First-principles data

Q: What does r2SCAN meta-GGA give for Hf0.5Zr0.5O2 in the polar orthorhombic Pca2_1 phase (biaxially strained (+1%) (101) film, single Hf16Zr16O64 SQS, coherent polarization reversal through the tetragonal structure) (remark: the same calculation in r2SCAN+rVV10 missed its lab check; real films switch at far lower fields)?
A: The intrinsic Ec from the steepest slope of the path (forward) is 13.6 MV/cm and the intrinsic switching field from the maximum slope of the energy path, backward is 13.5 MV/cm.